crystal & case & functional & a$_{iso}$(¹⁴N) [MHz] & dipolar hyperfine coupling T of ¹⁴N (A∥ = A$_{iso}$ + 2T) [MHz] & ¹⁴N NQCC [MHz] & Voronoi spin population of the atom [electrons] \\
\hline
aluminium nitride (AlN) & O incorporated on the N sublattice adjacent to Ti incorporated on the Al sublattice (O$_\text{N}$–Ti$_\text{Al}$), charge -1, spin 3/2, about C1 symmetry, nucleus: N with 4 Al at 1.85 to 1.91 Å, 3.51 Å from the atom with the most spin & PBEsol on HSE06 geometries & 13.6 & 0.94 & -0.17 & 0.079 \\